{"compound": "Cd2AsCl", "space_group": "P3m1", "system": "(0001) biaxial strain, ε = -1.2%", "method": "GGA-PBE", "E(ε) − E(0) [meV atom⁻¹]": 2.542, "mean in-plane normal stress in the tension-positive convention [GPa]": -0.959}
{"compound": "GaAl3Sb2As2", "space_group": "Pm", "system": "[010] axis strained by +2%, remaining dimensions unchanged", "method": "r²SCAN", "E(ε) − E(0) [meV atom⁻¹]": 3.630, "uniaxial normal stress (compression negative) [GPa]": 2.226}
{"compound": "NbP (niobium phosphide)", "space_group": "I4_1md", "system": "(001) biaxial strain, ε = +0.8%", "method": "GGA-PBE", "E(ε) − E(0) [meV atom⁻¹]": 2.237, "mean in-plane normal stress in the tension-positive convention [GPa]": 2.850}
{"compound": "KCu2TaSe4", "space_group": "Ama2", "system": "(010) biaxial strain, ε = +1%", "method": "GGA-PBEsol", "E(ε) − E(0) [meV atom⁻¹]": 0.446}
{"compound": "CuAu-ordered AlGaN2", "space_group": "P-4m2", "system": "(001) biaxial strain, ε = -2%", "method": "r2SCAN+D3(BJ)", "E(ε) − E(0) [meV atom⁻¹]": 8.163, "mean in-plane normal stress in the tension-positive convention [GPa]": -6.220}
{"compound": "Ge2SiC", "space_group": "Pmm2", "system": "[010] axis strained uniaxially by +2%", "method": "PET-MAD-S 1.6 (machine-learned potential)", "remark": "doubtful: it relaxed to a cell whose proportions differ from the given one's by over 8%", "E(ε) − E(0) [meV atom⁻¹]": 3.047, "uniaxial normal stress (compression negative) [GPa]": 2.912}
{"compound": "LiLa2TaO6", "space_group": "P2_1/c", "system": "+2% biaxial strain parallel to (001), zero out-of-plane strain", "method": "PET-MAD-S 1.6 (machine-learned potential)", "E(ε) − E(0) [meV atom⁻¹]": 6.879, "mean in-plane normal stress in the tension-positive convention [GPa]": 4.078}
{"compound": "SrBaHf2O6", "space_group": "P4/mmm", "system": "[110] axis strained uniaxially by -1.5%", "method": "LDA", "E(ε) − E(0) [meV atom⁻¹]": 2.642, "uniaxial normal stress (compression negative) [GPa]": -3.949}